DFT results

CsFeF3 (space group C2/c) / DFT-HSE06 / lowering of the HSE06 energy gap when all spins are set parallel: 0.02 eV / HSE06 electronic gap with all magnetic moments aligned parallel: 3.45 eV
ordered MnI1.5Br0.5 (space group P3m1) / DFT-HSE06 / lowering of the HSE06 energy gap when all spins are set parallel: 0.03 eV / HSE06 electronic gap with all magnetic moments aligned parallel: 3.02 eV